Computed values

Formula	System	Method	Remark	Result
ZnMe2 adsorbed on bare NiAl(110)	coverage 1.08 per nm², intact	r2SCAN+rVV10	at best metastable, as a reacted form is lower in r2SCAN+rVV10	total Bader charge summed over the adsorbate atoms, net of nuclear charge -0.23 e; Φ(with adsorbate) − Φ(without adsorbate) -0.19 eV
1,2,4-triazole adsorbed on dried amorphous SiO2, with strained, exposed Si and 1.4 free OH per nm²	coverage 0.69 per nm², intact	r2SCAN+rVV10	one small patch, and a learned potential made the glass; the surface is metastable, as it has a lower form	total Bader charge summed over the adsorbate atoms, net of nuclear charge 0.06 e; ΔE_vac on adsorption -1.19 eV